## CdS (P6<sub>3</sub>mc), on the lattice of CdSe
PBE+D4 results
m<sub>h</sub>* (harmonic average over directions): 0.314 mₑ
experiment: unstrained CdS (P63mc): hole mass 0.8 m_e (300 K)

## CaAl<sub>2</sub>TiO<sub>6</sub> (P4/mmm)
r2SCAN meta-GGA results
m<sub>h</sub>* (harmonic average over directions): 0.644 mₑ

## cotunnite (PbCl<sub>2</sub>) (Pnma), +1.5% biaxial strain in the (001) plane
DFT (PBEsol) results
m<sub>h</sub>* (harmonic average over directions): 3.608 mₑ
E<sub>strain</sub>: 1.679 meV per atom
direction-averaged in-plane stress σ<sub>ip</sub> (positive for tension): 0.766 GPa

## GaAl2N3 (P3m1), +3% shear strain between [11-20] and [1-100]
DFT (PBE) results
m<sub>h</sub>* (harmonic average over directions): 0.579 mₑ
E<sub>strain</sub>: 4.071 meV per atom
shearing stress: 3.845 GPa

## Cd<sub>3</sub>HgS<sub>2</sub>Se<sub>2</sub> (Cm)
DFT (PBE) results
m<sub>h</sub>* (harmonic average over directions): 0.165 mₑ

## ordered ZnS<sub>0.5</sub>Se<sub>0.5</sub> (R3m), at 2 GPa
DFT (PBEsol) results
m<sub>h</sub>* (harmonic average over directions): 0.282 mₑ

## CdMnS<sub>2</sub> (R3m)
DFT (PBEsol) results
remark: not the ground state
m<sub>h</sub>* (harmonic average over directions): 0.231 mₑ
maximum local spin moment: 4.281 μ_B

## Mo<sub>4</sub>SSe<sub>4</sub>Te<sub>3</sub> (Pm)
DFT-LDA results
m<sub>h</sub>* (harmonic average over directions): 1.124 mₑ

## In4BSc3N8 (P3m1)
DFT-LDA results
m<sub>h</sub>* (harmonic average over directions): 0.499 mₑ

## ZrTiO4 (I41/amd), +1.5% biaxial strain in the (100) plane
DFT-LDA results
m<sub>h</sub>* (harmonic average over directions): 2.886 mₑ

## SrHfO<sub>3</sub> (R3m)
DFT-LDA results
remark: doubtful
m<sub>h</sub>* (harmonic average over directions): 1.232 mₑ

## BiGaS<sub>3</sub> (R3c)
r2SCAN meta-GGA results
m<sub>h</sub>* (harmonic average over directions): 0.543 mₑ